CsK2P (#225) by r2SCAN => enthalpy of formation -0.31 eV atom⁻¹